Q: What does PBE0 give for Al2HfO5 (Cmcm)?
A: The computed energy gap is 7.57 eV.

In experiments on CsLaZnTe3 (Cmcm), the band gap is 2.12 eV (orthorhombic, approximate).
Q: What does evGW0 give for CsLaZnTe3 (Cmcm)?
A: The computed energy gap is 2.93 eV.

Measurements on As2Te2Se (amorphous) find an optical gap of 0.83 eV (298 K, glass; edge at 15% transmission, 0.178 cm thick (absorption about 8 cm-1), optical transmission).
Task: estimate the r2SCAN+D4 result for rhombohedral As2Te2Se (#166).
Answer: computed energy gap 0.63 eV

Q: What does r2SCAN+rVV10 give for Y2PbTe (I41/amd)?
A: The computed energy gap is 0.00 eV.

Task: estimate the evGW0 result for trigonal CaAs2O6 (#162).
Answer: computed energy gap 6.94 eV

Task: estimate the r2SCANh result for BaRe2O8·H2O (P-1).
Answer: computed energy gap 5.45 eV

Task: estimate the DFT-HSE06 result for tetragonal Ag2CdSiSe4 (#121).
Answer: computed energy gap 1.36 eV

Task: estimate the DFT-HSE06 result for tetragonal MnInAlS4 (#82).
Answer: computed energy gap 3.28 eV

Q: What does DFT-HSE06 give for rhombohedral NaLu2F7 (#166)?
A: The computed energy gap is 9.03 eV.

Task: estimate the DFT-HSE06 result for monoclinic SrGa2As2 (#10).
Answer: computed energy gap 0.87 eV

Task: estimate the r2SCANh result for monoclinic NaMg3(HAsO4)2(AsO4) (#15).
Answer: computed energy gap 5.52 eV

Q: What does DFT-r2SCAN give for Tb2Ni2Zn (Immm) (remark: 4f levels left out)?
A: The computed energy gap is 0.00 eV.

Task: estimate the DFT-r2SCAN result for orthorhombic La2Ni2Cd3 (#65).
Answer: computed energy gap 0.00 eV

Task: estimate the DFT-HSE06 result for monoclinic Cu2CdGeSe2S2 (#5).
Answer: computed energy gap 1.23 eV

As measured, Na2Ga2GeS6 (Fdd2) has a band gap of 3.29 eV (orthorhombic).
Task: estimate the DFT-HSE06 result for orthorhombic Na2Ga2GeS6 (#43).
Answer: computed energy gap 3.90 eV

Task: estimate the DFT-r2SCAN result for tetragonal CoZn4 (#87).
Answer: computed energy gap 0.00 eV